compound & space group & theory & result \\
\hline
orthorhombic B$_4$Mo$_3$ & No. 71 & r²SCAN & shear modulus 192 GPa; Young's modulus 480 GPa \\
orthorhombic Al$_2$Re & No. 70 & r²SCAN & formation energy -0.3 eV per atom \\